Calculated properties

| Formula | Space group | Functional | Bulk modulus [GPa] |
|---|---|---|---|
| Sc4PdIn3 | P4/mmm, No. 123 | PET-OMAD-S (machine-learned potential) | 76 |